Calculated properties

| formula | space group | system | functional | energy relative to the unstrained cell [meV/atom] | mean in-plane stress, positive in tension [GPa] |
|---|---|---|---|---|---|
| CdHgSSe | Pmm2 | +1.2% biaxial strain in the (001) plane | Stillinger-Weber (force field) | 2.032 | 1.018 |